Calculated properties

[PBEsol] Zn2SnSiAs4 (space group I-42m, no. 121), external pressure of 1.5 GPa (remark: without LO-TO splitting): highest zone-center phonon frequency = 413 cm-1
[MACE-MPA-0 (machine-learned potential)] MoPt2-type VNi2, (010) in-plane biaxial strain of -0.8% (remark: without LO-TO splitting): highest zone-center phonon frequency = 246 cm-1
[LDA] Cs2MoF5 (space group P4/mmm, no. 123) (remark: not the ground state; without LO-TO splitting): highest zone-center phonon frequency = 553 cm-1
[PBEsol] CsBi2F7 (space group Cmmm), at 2.5 GPa (remark: without LO-TO splitting): highest zone-center phonon frequency = 470 cm-1
[MACE-MPA-0 (machine-learned potential)] Zr4AgGa (space group I422, no. 97) (remark: without LO-TO splitting): highest zone-center phonon frequency = 155 cm-1
[PBEsol] CaO2 (space group Cmcm, no. 63) (remark: without LO-TO splitting): highest zone-center phonon frequency = 898 cm-1
[r2SCAN] RbHS (space group P21/m, no. 11), (010) in-plane biaxial strain of +0.75% (remark: without LO-TO splitting): highest zone-center phonon frequency = 2657 cm-1
[PBEsol] IrN2 (space group P21/c), +0.75% uniaxial strain along [100] (remark: without LO-TO splitting): highest zone-center phonon frequency = 872 cm-1
[PBEsol] In3Ga3As2P4 (space group Pmm2, no. 25) (remark: without LO-TO splitting): highest zone-center phonon frequency = 348 cm-1
[PET-OMat-S (machine-learned potential)] Ta3Sn (space group Cmcm) (remark: without LO-TO splitting): highest zone-center phonon frequency = 196 cm-1
[PBEsol] Hf2TaIn (space group P4/mmm, no. 123) (remark: without LO-TO splitting): highest zone-center phonon frequency = 163 cm-1
[r2SCAN] rock-salt TiC (space group Fm-3m) (remark: without LO-TO splitting): highest zone-center phonon frequency = 513 cm-1
[r2SCAN] SrRuO4F (space group C2/m, no. 12) (remark: without LO-TO splitting): highest zone-center phonon frequency = 933 cm-1
[PBEsol] NaAcSbH (space group P-6m2) (remark: without LO-TO splitting): highest zone-center phonon frequency = 872 cm-1
[r2SCAN] Cs2AgBr (space group P4/mmm) (remark: without LO-TO splitting): highest zone-center phonon frequency = 74 cm-1
[HSE06] MgBeZn2Te4 (space group R3m, no. 160), (10-10) in-plane biaxial strain of -0.8% (remark: without LO-TO splitting): highest zone-center phonon frequency = 481 cm-1